Calculated properties

the study of doping limits (r²SCAN, against HSE06's band edges) gives MgBe2Te3 (space group Cmc21, #36) an E_pin(p-type) − E_VBM of -0.45 eV and an n-type doping limit below the CBM of 1.08 eV.